Task: estimate the r2SCAN result for Co13Pt3 (space group P-6m2).
Answer: cobalt 3d density of states at the Fermi energy per eV per cobalt atom 0.82 and platinum 5d density of states at the Fermi energy per eV per platinum atom 0.29

Task: estimate the r2SCAN result for Y2CoNi2 (space group Immm).
Answer: calculated electronic band gap 0.00 eV